[WC] Cu (Fm-3m): D(E) averaged from about 0.2 eV below to about 0.2 eV above E_F = 0.308 states/eV per atom, ⟨v_F⟩ = 10.74 10⁵ m/s
[HSE06@PBE] AlIn2GaAs4 (P-42m, tetragonal): calculated smallest direct gap = 0.974 eV
[DFT (PBEsol)] Ge2BiTaO6 (Amm2, orthorhombic): calculated smallest direct gap = 2.803 eV
[HSE06 hybrid DFT] wurtzite gallium monoarsenide (P63mc, hexagonal): calculated smallest direct gap = 1.025 eV [measured: GaAs (F-43m): band gap 1.42 eV (300 K, bulk)]